Simulation summary

DD-PBE0 on HSE06 geometries predicts that the Nb_Hf-V_O associate in monoclinic hafnium oxide (charge +2, spin 1/2, on the O site with 3 Hf at a mean 2.08 Å, about C1 symmetry, nucleus: Hf with 6 O at 2.02 to 2.21 Å, 3.47 Å from the atom with the most spin) (remark: hardly checked against measurements for such a metal; the isotropic part lacks core polarization) has a Hf-177 isotropic HFCC of 14.6 MHz and a ¹⁷⁷Hf anisotropic hyperfine parameter b (A∥ = a + 2b) of 5.45 MHz. r2SCAN on HSE06 geometries predicts that Co on Hf's site in HfZrO4 (space group Pc) (polar orthorhombic phase, Hf and Zr in alternate (001) planes, charge 0, spin 5/2, about C1 symmetry, nucleus: Hf with 7 O at 2.01 to 2.35 Å, 3.97 Å from the atom with the most spin) (remark: hardly checked against measurements for such a metal; a lower, rearranged state exists; the isotropic part lacks core polarization) has a Hf-177 isotropic HFCC of -2.04 MHz and a ¹⁷⁷Hf anisotropic hyperfine parameter b (A∥ = a + 2b) of -0.07 MHz.